First-principles data

compound, space group, system, theory, remark, result
monoclinic ZrO2, P21/c, "Ni on Zr's site, charge -1, spin 1/2, about C1 symmetry, nucleus: O with 1 Ni at 1.86 Å and 2 Zr at 2.07 to 2.08 Å, 1.86 Å from the atom with the most spin", r²SCAN on HSE06 geometries, -, quadrupole coupling eQVzz/h of ¹⁷O -6.04 MHz; net spin on the atom (in its Voronoi cell) -0.036 electrons
Si(111) with a monolayer of H (one on each outermost Si atom), -, "etch step (*Si)3SiCl + HF(g) → (*Si)2SiClF + *SiH (HF breaking the Si-Si back bond), 1.15 nm² supercell", r²SCAN+rVV10, -, zero-point correction to the adsorption energy before reaction 0.05 eV
MnCl2(10-14), -, "reaction Mn* + 2 Cl* + 2 CH3CN(g) → Mn vacancy + MnCl2(CH3CN)2(g) at a top Mn atom (originally bonded to 5 Cl), 1.58 nm² cell", rev-vdW-DF2//r²SCAN+rVV10, not checked against measurements, overall reaction energy per atom removed 0.86 eV
Al₃GaP₄, "P-43m, #215", "Ta interstitial defect (Taᵢ), ordered alloy", DD-RSH-CAM, -, "distance from the Ta atom to its nearest neighbour, P (charge +3) 2.63 Å; distance from the Ta atom to its nearest neighbour, Ga (charge +2) 2.61 Å; distance from the Ta atom to its nearest neighbour, Ga (charge +1) 2.52 Å; distance from the Ta atom to its nearest neighbour, Ga (charge 0) 2.51 Å; distance from the Ta atom to its nearest neighbour, Ga (charge -1) 2.50 Å"
the reaction Rh(EtCp)(cod)* → Rh(cod)* + (EtCp)* on Rh(211) precovered with 1.1 (EtCp) per nm², -, "1.78 nm² cell, cod: 1,5-cyclooctadiene", RPBE//rev-vdW-DF2, the clean surface was searched harder than the layer, "energy of the transition state less that on the clean surface, both relative to the gas 0.80 eV"
2H-MoS₂, "P6₃/mmc, #194", "Se–N defect pair (SeS–NS), 2H, lattice at experimental values, defect charge 0, symmetry C1", RPBE, -, mean distance from N to 3 Mo neighbours (for the defect's N) 2.015 Å
sapphire (Al₂O₃), -, "Al-site Au (AuAl), charge +1, spin 1/2, about C1 symmetry, nucleus: O with 3 Al at 1.91 to 2.08 Å and 1 Au at 2.01 Å, 2.01 Å from the atom with the most spin", PBEsol on HSE06 geometries, -, isotropic ¹⁷O hyperfine coupling a -15.4 MHz; axial ¹⁷O hyperfine coupling b (A∥ = a + 2b) -6.31 MHz; quadrupole coupling eQVzz/h of ¹⁷O -6.50 MHz; net spin on the atom (in its Voronoi cell) 0.034 electrons
hydroxylated (001) face of monoclinic-phase HfO₂ bearing 7.6 bridging OH groups per square nanometer, -, "N atom (bonded to H and 2 C, and to Hf of the surface) of intact adsorbed HNMe2, 0.95 nm⁻² coverage", PBEsol ΔSCF on r²SCAN+rVV10 geometries, not checked against measurements, core-level N 1s binding-energy shift (relative to N bonded to H and 2 C in gaseous HNMe2) -0.01 eV
low-density amorphous InGaZnO₄ (5.24 g/cm³), -, "In atom (neighbours O at 2.02, 2.09, 2.12, 2.19 and 2.21 Å; nearest metal In at 3.17 Å; 4.44 Å from the defect) at an O vacancy holding one H (charge 0; as H on metal; the missing O was bonded to 1 In and 2 Zn; nearest metals Zn at 1.6 Å, Zn at 2.0 Å, In at 2.1 Å, Zn at 3.8 Å and In at 4.0 Å)", LAK on r²SCAN geometries, a learned potential made the glass; it may ionize in a larger cell; this form is never the stable one in HSE06, net s spin on the atom (in its PAW sphere) 0.004 electrons; net p spin on the atom (in its PAW sphere) -0.001 electrons; net d spin on the atom (in its PAW sphere) 0.000 electrons
amorphous In-Ga-Zn-O (In:Ga:Zn = 1:4:1), -, "O atom (bonded to 1 In and 2 Ga at 1.83 to 2.21 Å), quenched, defect-free, sample ID 4", r²SCAN with semicore states, such values missed their lab check; a learned potential made the glass, quadrupole coupling C_Q of ¹⁷O 5.47 MHz
hafnium at the coincidence-lattice interface of molybdenum (110) with the tantalum-terminated (0001) face of WC-type TaN, -, "one impurity atom per 1.05 nm², near-coincidence match of 15:14 surface cells, in-plane rotation 0.4°, misfit accommodated by straining TaN 1.4% and -0.7%", PBEsol, "not checked against measurements; an idealized interface, with no sites tried inside the TaN", segregation energy from a substitutional site in bulk Mo (negative if bound) (most stable site) 0.10 eV
the gas-phase protolysis In(NH2)Cl2 + NH3 → In(NH2)2Cl + HCl, -, -, collision-limit rate theory on PBE0-D3(BJ)//ωB97X-D3(BJ), "the same calculation in ωB97M-V missed its lab check on rates; no saddle was found, and the real rate may be far lower", "log10 of an upper bound on the rate constant in cm³ molecule⁻¹ s⁻¹ (100 °C, high-pressure limit) -23.5; log10 of an upper bound on the rate constant in cm³ molecule⁻¹ s⁻¹ (200 °C, high-pressure limit) -20.4; log10 of an upper bound on the rate constant in cm³ molecule⁻¹ s⁻¹ (300 °C, high-pressure limit) -18.4; log10 of an upper bound on the rate constant in cm³ molecule⁻¹ s⁻¹ (400 °C, high-pressure limit) -16.9"
Ti substituting for Cu at the coincidence interface of Al-terminated θ-CuAl2(001) with Ti(0001), -, "one impurity atom per 1.08 nm², near-coincidence match of 3:15 surface cells, in-plane rotation 15°, misfit accommodated by straining the titanium 0.1% and -3.6%", PBEsol, "the same calculation in r2SCAN missed its lab check; an idealized interface, with no sites tried inside the Ti; the partner has distorted; the interface was relaxed in a higher electronic state; may depend strongly on the coverage; the conductor would break within itself first; the fracture surfaces are metastable", Rice-Wang change in the work of separation per solute atom (negative if embrittling) (solute on the CuAl2 fracture surface) 0.91 eV
GaN, -, "Sc–Cd defect pair (ScGa–CdGa), charge 0, spin 1/2, about Cs symmetry, nucleus: Ga with 4 N at 1.89 to 1.96 Å, 3.92 Å from the atom with the most spin, mean of 2 alike", HSE06, the isotropic part lacks core polarization, isotropic ⁶⁹Ga hyperfine coupling a -11.1 MHz; axial ⁶⁹Ga hyperfine coupling b (A∥ = a + 2b) -0.20 MHz
the reaction TiI4(g) + 4 SiH2Cl2(g) → TiSi2(s) + SiCl2(g) + SiI2(g) + 6 HCl(g) + 2 HI(g), -, -, ωB97M-V with measured sublimation enthalpies and rev-vdW-DF2's formation energy of the solid, this method missed its lab check, reaction enthalpy at 298 K 7.47 eV
hexagonal La₂O₃, "P-3m1, #164", "N–Al defect pair (NO–AlLa), charge state +2, 4-fold coordinated O site, C1 symmetry", RPBE at r²SCAN's lattice, -, bond length N-O (at the defect) 1.390 Å; mean distance from Al to 3 O neighbours (for the defect's Al) 1.798 Å
amorphous In-Ga-Zn-O (In:Ga:Zn = 5:1:3), -, "O atom (bonded to 1 In, 1 Ga and 2 Zn at 1.85 to 2.17 Å) (the higher in coupling of 2 such), quenched, defect-free, sample ID 5", r²SCAN with semicore states, such values missed their lab check; a learned potential made the glass, quadrupole coupling C_Q of ¹⁷O -2.08 MHz
AlN, "P6₃mc, #186", "cleavage along the (11-22) plane, wurtzite structure, corrugated cleavage surface, 0.31 Å interlock between the halves, Al and N terminations", r2SCAN, "not checked against measurements; this cut was chosen for its relaxed work, and a flat one may break fewer bonds", peak traction (in rigid separation) 60.2 GPa; opening at the peak traction 0.64 Å
interstitial O₂ in a-InGaZnO with In:Ga:Zn = 1:3:2, -, "next to a void, where at charge 0 it settles as triplet-state O₂, both O atoms lacking metal bonds, Fermi level at the bottom of the conduction band, O₂ gas as the reference state", HSE06, "a learned potential made the glass; not checked against measurements, and a related check on crystals missed; without dispersion; one site in one model", formation energy (charge -1) 0.03 eV
Mo(110)-(2×1) with 0.5 ML of O in threefold hollow sites, -, "F atom (bonded to C; one of 6 alike) of intact adsorbed hexafluoroacetylacetone (enol), 0.89 nm⁻² coverage", PBEsol ΔSCF on r²SCAN+rVV10 geometries, "not checked against measurements; at best metastable, as a reacted form is lower", "core-level F 1s binding-energy shift (relative to F bonded to C in gaseous Hhfac, a mean over 6 such atoms, after adding the adsorbate-free surface's work function) -1.89 eV"
Ga single atom on a free-standing 1H-WS₂ monolayer with a single O-for-S substitution in the top S layer, -, "as adsorbed, incident from above, supercell with 81 atoms in the sheet", r²SCAN+rVV10, the spin state depends on the k-mesh, highest filled level relative to the vacuum (on the atom's side) -3.89 eV; lowest empty level relative to the vacuum (on the atom's side) -3.82 eV
an S vacancy with added 2 H near the interface of amorphous HfO2 on monolayer MoS2, -, 1.5 Å into the monolayer MoS2 from interface 1, TASK, one site in one model; shallow levels aren't counted; the passivant doesn't stay bonded at the defect; its depth differs with its charge; a broken-symmetry spin state, stable charge with the Fermi level at the VBM of monolayer MoS2 2 e; stable charge with the Fermi level at the CBM of monolayer MoS2 0.00 e
polar orthorhombic (Pca21) HfO2 with Ca on 3.12% of the cation sites and W on 3.12% of the cation sites, -, "stress-free, one quasi-random Hf30CaWO64 cell, uniform polarization reversal with the polar and spacer layers swapping roles", PBEsol, not checked against measurements; another path to the same state is lower, switching barrier 72.7 meV per formula unit
"(Al, Cl)-codoped ZrO₂ in the antipolar Pbca structure (6.25% cation and 3.12% anion substitution, respectively)", -, "zero pressure, one Zr₃₀Al₂O₆₂Cl₂ SQS", r²SCAN+rVV10, -, effective coordination number of Cl 2.5; mean bond length of Cl 2.463 Å
"gallium zinc oxide (amorphous, 1 Ga per 2 Zn)", -, "O atom (bonded to 1 Ga and 3 Zn; 3.54 Å from the defect) at interstitial H (charge +1; as a hydroxyl; nearest metals Zn at 2.3 Å, Zn at 2.4 Å, Ga at 2.5 Å, Zn at 2.8 Å and Zn at 3.0 Å)", LAK on r²SCAN geometries, "such values missed their lab check; a learned potential made the glass; the sign means little, as η is near 1", quadrupole coupling C_Q of ¹⁷O -1.98 MHz
SiH₃N(CH₃)₂ at Si-terminated MoSi₂(112) (tetragonal polymorph) precovered by 2.4 (CH₃)₃CN per nm², -, 1.65 nm² surface supercell, rev-vdW-DF2, -, longest C-N bond length within the adsorbate 1.46 Å; N-Si bond length within the adsorbate 1.73 Å; longest Si-H bond length within the adsorbate 1.50 Å
magnesium on Si sites in the tetragonal WSi₂(110) / Ti-terminated TiN(111) coincidence interface, -, "one impurity atom per 0.71 nm², near-coincidence match of 4:9 surface cells, in-plane rotation 0.2°, misfit accommodated by straining TiN 1.2% and 0.4%", r2SCAN, "not checked against measurements; an idealized interface, with no sites tried inside the TiN; the conductor would break within itself first", free-surface segregation energy from a substitutional site in bulk WSi2 (negative if bound) (solute on the TiN fracture surface) -0.06 eV
prereaction complex for the ligand exchange YCl₃(g) + AlH(CH₃)₂(g) → YHCl₂(g) + Al(CH₃)₂Cl(g), -, spin-zero state, ωB97X-D3(BJ), -, entropy at 298 K and 1 bar relative to the separated reactants -178.1 J/(mol K); Y-C distance (additional bond between the two reactants) 2.43 Å; Y-C Mayer bond order (additional bond between the two reactants) 0.51; total Hirshfeld charge on the first reactant's atoms -0.01 e
Ag, Fm-3m, "Ca migration by the vacancy mechanism, on Ag's site, paired with a vacancy of Ag", r2SCAN, -, Bader charge of Ca (at the transition state) 1.37 e; magnetic moment of Ca (at the transition state) 0 μB; relaxation volume (at the transition state) 7.8 Å³; shortest Ca-Ag distance (at the transition state) 2.90 Å
4H-SiC, P63mc, "Os on Si's site, 4H polytype, charge +2, spin 1, on the quasi-cubic site of Si, about C3v symmetry, nucleus: Os with 4 C at 1.94 Å, part of the defect and with the most spin", DD-PBE0 on HSE06 geometries, "transition-metal guests' couplings missed their lab check; much of the isotropic part may be the PAW potential's error; the PAW potential made test molecules' isotropic parts too large; the orbital term is left out, and may be large; the isotropic part lacks core polarization", isotropic ¹⁸⁹Os hyperfine coupling a -165 MHz
alpha-quartz SiO₂, "P3₂21, #154", "Mg–F defect pair (MgSi–FO), μ_tot(q = 0) = 1 μB, μ_tot(q = -1) = 0 μB", r2SCAN, -, mass-weighted displacement ΔQ between the charge states (0/-1) 2.91 amu^½ Å; largest displacement of an atom between the charge states (0/-1) 0.29 Å
Co, "P6₃/mmc, #194", "isolated 0.79 nm thick (0001) slab, thickness: 4 atomic layers, adsorbate: O (ordered, top side only), coverage: 9.6 atoms/nm²", PBEsol, -, density of states at the Fermi level (per atom of the conductor) 1.05 states/(eV atom)